Calculated properties

chalcopyrite-type BeSiP2 was studied in r2SCAN, of the electrons alone, at long wavelengths, where its refractive index anisotropy (Δn) equals 0.018 and its index of refraction (n) equals 2.946.
Within isotropic Eliashberg theory in r2SCAN, PdZnAs in F-43m is found to have an isotropic Eliashberg Tc of 6.3 K.
InHgSbTe in I2_12_12_1, no. 24 was studied in r2SCAN, where its shear elastic modulus equals 16 GPa and its Young's modulus equals 42 GPa.
Within r2SCAN, BePtZr in Pnma, no. 62 is found to have a magnetic moment of 0.00 Bohr magnetons per atom.
Within r2SCAN, Ti2MgO4 in R3m, no. 160 is found to have a magnetic moment of 0.00 Bohr magnetons per atom.
strontium aluminum niobate (Sr2AlNbO6) in Fm-3m, no. 225 was studied in r2SCAN, where its exothermicity of the reaction with ice equals 0.03 eV per molecule and its first-step gravimetric water uptake from ice, relative to the starting solid equals 48.4 %.
cubic GeTe in Fm-3m was studied in r2SCANh, where its formation enthalpy equals 0.02 eV atom⁻¹. Experimentally, GeTe (R3m) has a formation enthalpy of -0.16912 eV/atom (298 K).
The (10-11) surface of TiOsP in P-62m was studied in r2SCAN+rVV10, where its surface energy equals 2.26 J m-2.